According to r2SCAN with spin-orbit coupling, by independent particles and with the shift to HSE06's gap, Ga5As5H5IBr4 (Cm) (gap: HSE06, wavelength: 589, thickness: 500) has a limiting solar efficiency of a film 500 nm thick with spin-orbit coupling of 24.3 % and an electronic permittivity by independent particles with spin-orbit coupling of 5.70.